Compound & Space group & Functional & Result \\
\hline
pseudowollastonite-type barium metagermanate & - & r2SCAN meta-GGA & rms displacement along one axis at 0 K (Ba) 0.038 Å; rms displacement along one axis at 0 K (Ge) 0.038 Å; rms displacement along one axis at 0 K (O) 0.063 Å \\
AgCsBr2 & No. 63 & r²SCAN+rVV10 & isochoric specific heat at 298 K 0.246 J/(g K) \\
LaGaOSe2 & Pca21 & r2SCAN meta-GGA & largest longitudinal e 0.12 C/m²; largest longitudinal d 1.7 pC/N; largest shear d 3.9 pC/N; size of hydrostatic d 1.0 pC/N; largest longitudinal g 13.3 mV m/N; largest thickness coupling k2 0.1 % \\
Ba3Al10GeO20 & C2/m & r2SCAN meta-GGA & static dielectric constant 10 \\